Hf₄ZrS₉Te (P3m1, trigonal), +1.5% uniaxial strain along [11-20] by r2SCAN+SOC -> near-Fermi-level density of states (DOS, window half-width ≈ 0.4 eV) 0.178 states/eV per atom
WPt₃S₈ (P-3m1, trigonal) by GFN1-xTB (tight binding) (remark: doubtful: it relaxed to a cell whose proportions differ from the given one's by over 8%) -> near-Fermi-level density of states (DOS, window half-width ≈ 0.4 eV) 0.400 states/eV per atom
Pd₃Pt₅Ag (Imm2, orthorhombic) by HSE12s -> near-Fermi-level density of states (DOS, window half-width ≈ 0.4 eV) 0.855 states/eV per atom, Pt₈Ag–Pd₈Ag mixing energy (I4/mmm endmembers as reference) -5.537 meV per atom
rock-salt LaP (Fm-3m) by LDA -> near-Fermi-level density of states (DOS, window half-width ≈ 0.4 eV) 0.218 states/eV per atom
Mn₂InB₂ (Cmmm, orthorhombic) by PBEsol+SOC -> near-Fermi-level density of states (DOS, window half-width ≈ 0.4 eV) 0.739 states/eV per atom
Sn2PbSi (C2/m) by r²SCAN -> near-Fermi-level density of states (DOS, window half-width ≈ 0.4 eV) 0.180 states/eV per atom, maximum phonon frequency at Γ (simulation cell) 316.3 cm-1
WMo₂Cr (P4mm, tetragonal) by LDA -> near-Fermi-level density of states (DOS, window half-width ≈ 0.4 eV) 0.686 states/eV per atom
Ti₃C₂Ga MAX phase by LDA+SOC -> near-Fermi-level density of states (DOS, window half-width ≈ 0.4 eV) 0.311 states/eV per atom
Y4PSbBi2 (P2/m) by WC -> near-Fermi-level density of states (DOS, window half-width ≈ 0.4 eV) 0.203 states/eV per atom
CuAg₇Ge (Imm2, orthorhombic) by HSE -> near-Fermi-level density of states (DOS, window half-width ≈ 0.4 eV) 0.231 states/eV per atom, Cu₈Ge–Ag₈Ge mixing energy (I4/mmm endmembers as reference) 31.41 meV per atom
Sn₂MoSiO₆ (R3, rhombohedral) by LDA -> near-Fermi-level density of states (DOS, window half-width ≈ 0.4 eV) 0.350 states/eV per atom, spin polarisation in the vicinity of the Fermi level 84.79 %, maximum local spin moment 1.501 μ_B
KHfTe₂ (R3m, rhombohedral) by HSE -> near-Fermi-level density of states (DOS, window half-width ≈ 0.4 eV) 0.405 states/eV per atom
Hf₄NbVC₆ (C2/m, monoclinic) by SOGGA11 -> near-Fermi-level density of states (DOS, window half-width ≈ 0.4 eV) 0.306 states/eV per atom
Zn₆S₅Se (C2/m, monoclinic) by GGA-PBEsol -> near-Fermi-level density of states (DOS, window half-width ≈ 0.4 eV) 0.279 states/eV per atom
SnGeO₃ (R3m, rhombohedral) by GGA-PBEsol -> near-Fermi-level density of states (DOS, window half-width ≈ 0.4 eV) 0.186 states/eV per atom
PdAlSn (F-43m, cubic) by vdW-DF-cx -> near-Fermi-level density of states (DOS, window half-width ≈ 0.4 eV) 0.323 states/eV per atom